Computed values

Crystal	Space group	Functional	Result
OsC₃O₃Cl₂	P3₁	PBE0	calculated smallest direct gap 5.32 eV; volumetric mass density 2.41 g/cm3
Cs2HfO3	Cmce	DFT-HSE06	calculated smallest direct gap 4.78 eV; volumetric mass density 5.40 g/cm3; ΔE vs. competing phases 59 meV atom⁻¹